{"compound": "hexagonal NaNbSe2", "space_group": "P6_3/mmc, no. 194", "method": "r2SCAN+rVV10, quasi-harmonic to first order", "mean linear thermal expansion at 300 K by r2SCAN [10⁻⁶/K]": 11.9, "mean linear thermal expansion from 300 to 1000 K by r2SCAN [10⁻⁶/K]": 12.6, "mean Grüneisen parameter at 300 K by r2SCAN": 1.30}
{"compound": "BeSiO3", "space_group": "Aem2", "method": "r2SCAN, quasi-harmonic to first order", "mean linear thermal expansion at 300 K by r2SCAN [10⁻⁶/K]": 3.3, "mean linear thermal expansion from 300 to 1000 K by r2SCAN [10⁻⁶/K]": 5.7, "mean Grüneisen parameter at 300 K by r2SCAN": 0.39, "thermal expansion along a at 300 K by r2SCAN [10⁻⁶/K]": 3.5, "thermal expansion along b at 300 K by r2SCAN [10⁻⁶/K]": 0.2, "thermal expansion along c at 300 K by r2SCAN [10⁻⁶/K]": 6.3}
{"compound": "rhombohedral RuOsIr2", "space_group": "R-3, no. 148", "method": "r2SCAN, quasi-harmonic to first order", "mean linear thermal expansion at 300 K by r2SCAN [10⁻⁶/K]": 6.5, "mean linear thermal expansion from 300 to 1000 K by r2SCAN [10⁻⁶/K]": 6.8, "mean Grüneisen parameter at 300 K by r2SCAN": 2.54, "thermal expansion along a at 300 K by r2SCAN [10⁻⁶/K]": 6.4, "thermal expansion along b at 300 K by r2SCAN [10⁻⁶/K]": 6.4, "thermal expansion along c at 300 K by r2SCAN [10⁻⁶/K]": 6.6}
{"compound": "tetragonal Sr2ZnO2Cl2", "space_group": "I4/mmm, no. 139", "method": "r2SCAN, quasi-harmonic to first order", "mean linear thermal expansion at 300 K by r2SCAN [10⁻⁶/K]": 19.4, "mean Grüneisen parameter at 300 K by r2SCAN": 1.54, "thermal pressure coefficient at 300 K by r2SCAN [MPa/K]": 3.19, "thermal expansion along a at 300 K by r2SCAN [10⁻⁶/K]": 14.5, "thermal expansion along b at 300 K by r2SCAN [10⁻⁶/K]": 14.5, "thermal expansion along c at 300 K by r2SCAN [10⁻⁶/K]": 29.3}